DFT results

Crystal & Space group & Case & Functional & Remark & Result \\
\hline
ZnO & P63mc & I1 stacking fault on (0001), under 2% tensile biaxial strain in the plane & HSE06 on r2SCAN geometries & not checked against measurements & fault energy per unit area 58.8 mJ/m² \\
(111) intrinsic stacking fault in a zinc-blende GaAs0.5P0.5 random alloy & - & unsegregated & PBEsol on r2SCAN geometries & the same calculation in r2SCAN missed its lab check & stacking fault energy (SFE) 40.8 mJ/m² \\